## FeAu2Ag6 (C2/m, No. 12)
PBEsol results
average DOS within approximately ±0.2 eV of the Fermi level: 0.587 states/eV per atom
electron spin polarization in an energy window around E_F: -52.78 %
maximum site-projected spin moment: 3.120 μ_B

## Cr2Co5Ni (I4/mmm)
AM05 results
average DOS within approximately ±0.2 eV of the Fermi level: 1.700 states/eV per atom
electron spin polarization in an energy window around E_F: 23.45 %
maximum site-projected spin moment: 0.758 μ_B

## La2Ir3PdSi4 (P-4m2, No. 115)
HSEsol results
average DOS within approximately ±0.2 eV of the Fermi level: 0.480 states/eV per atom

## HfTaSnSe6 (P3m1, No. 156)
LDA results
average DOS within approximately ±0.2 eV of the Fermi level: 0.288 states/eV per atom